Computed values

r2SCAN+rVV10 with HSE06 band edges gives a Si atom occupying a Se lattice site (Si<sub>Se</sub>) in cristobalite-like germanium diselenide (I-42d) (atoms exchanged with reservoirs of the pure elements) (remark: not checked against measurements) a formation energy for E<sub>F</sub> in the middle of the band gap of 2.33 eV and a most stable charge state with the Fermi level at midgap of 0.00 e.
HSE predicts that an As atom occupying a P lattice site (As<sub>P</sub>) in zinc-blende boron phosphide (atoms exchanged with reservoirs of the pure elements) (remark: not checked against measurements) has a formation energy for E<sub>F</sub> in the middle of the band gap of 0.84 eV, a most stable charge state with the Fermi level at midgap of 0.00 e and a formation energy in the 0 charge state with the Fermi level at the valence band maximum of 0.84 eV.
HSE gives a Be atom occupying an Al lattice site (Be<sub>Al</sub>) in zinc-blende aluminum phosphide (atoms exchanged with reservoirs of the pure elements) (remark: not checked against measurements) a formation energy for E<sub>F</sub> in the middle of the band gap of 1.25 eV, a most stable charge state with the Fermi level at midgap of -1 e, a formation energy in the 0 charge state with the Fermi level at the valence band maximum of 2.19 eV and a formation energy in the -1 charge state with the Fermi level at the valence band maximum of 2.39 eV.
r2SCAN with HSE06 band edges predicts that a Sb atom occupying a Si lattice site (Sb<sub>Si</sub>) in α-quartz silica (P3<sub>2</sub>21) (atoms exchanged with reservoirs of the pure elements) (remark: not converged with the cell's size; not checked against measurements) has a formation energy for E<sub>F</sub> in the middle of the band gap of 7.01 eV and a most stable charge state with the Fermi level at midgap of 0.00 e.
HSE gives a Sb atom occupying an As lattice site (Sb<sub>As</sub>) in cubic indium arsenide (F-43m) (atoms exchanged with reservoirs of the pure elements) (remark: not checked against measurements) a formation energy for E<sub>F</sub> in the middle of the band gap of 0.47 eV, a most stable charge state with the Fermi level at midgap of 0.00 e and a formation energy in the 0 charge state with the Fermi level at the valence band maximum of 0.47 eV.
r2SCAN with HSE06 band edges gives a Ru atom occupying a Sn lattice site (Ru<sub>Sn</sub>) in rutile tin dioxide (P4<sub>2</sub>/mnm) (atoms exchanged with reservoirs of the pure elements) (remark: not checked against measurements) a formation energy for E<sub>F</sub> in the middle of the band gap of 2.10 eV and a most stable charge state with the Fermi level at midgap of 1 e.
r2SCAN with HSE06 band edges predicts that a Ga atom occupying a C lattice site (Ga<sub>C</sub>) in 4H-silicon carbide (2b site, 4 Si neighbours, mean distance 1.88 Å, μ<sub>i</sub> = μ<sub>i</sub>(elemental phase)) (remark: not converged with the cell's size; not checked against measurements) has a formation energy for E<sub>F</sub> in the middle of the band gap of 6.61 eV and a most stable charge state with the Fermi level at midgap of 0.00 e.
r2SCAN+rVV10 with HSE06 band edges gives a Si atom occupying a Se lattice site (Si<sub>Se</sub>) in wurtzite cadmium selenide (P6<sub>3</sub>mc) (under the most favourable growth conditions for the dopant, Δμ_Si = 0 eV and Δμ_Se = -1.45 eV relative to the elemental phases) (remark: not checked against measurements) a formation energy for E<sub>F</sub> in the middle of the band gap of 2.77 eV.
r2SCAN with HSE06 band edges predicts that a Ge atom occupying a Ta lattice site (Ge<sub>Ta</sub>) in ferroelectric lithium tantalate (R3c) (under the most favourable growth conditions for the dopant, Δμ_Ge = -3.27 eV and Δμ_Ta = -8.33 eV relative to the elemental phases) (remark: not checked against measurements) has a formation energy for E<sub>F</sub> in the middle of the band gap of 0.77 eV.
rev-vdW-DF2 with HSE06 band edges gives a Ti atom occupying a Ga lattice site (Ti<sub>Ga</sub>) in zinc-blende gallium antimonide (F-43m) (atoms exchanged with reservoirs of the pure elements) (remark: an unsure finite-size correction; not checked against measurements) a formation energy for E<sub>F</sub> in the middle of the band gap of 1.21 eV and a most stable charge state with the Fermi level at midgap of 0.00 e.
HSE predicts that H on O's site in anatase TiO2 (I41/amd) (with the pure elements as reservoirs) (remark: not checked against measurements) has a formation energy for E<sub>F</sub> in the middle of the band gap of 2.33 eV, a most stable charge state with the Fermi level at midgap of 1 e and a formation energy in the +1 charge state with the Fermi level at the valence band maximum of 0.48 eV.
rev-vdW-DF2 with HSE06 band edges predicts that interstitial Si (Si<sub>i</sub>) in trigonal tellurium (P3<sub>1</sub>21) (atoms exchanged with reservoirs of the pure elements) (remark: an unsure finite-size correction; a lower state may be missing; not checked against measurements) has a formation energy for E<sub>F</sub> in the middle of the band gap of 1.66 eV and a most stable charge state with the Fermi level at midgap of 2 e.